{"compound": "cubic BAs", "system": "Cu substituting for B, charge state -2", "method": "r2SCAN", "distance of the copper atom from its nominal lattice position [Å]": 0.00}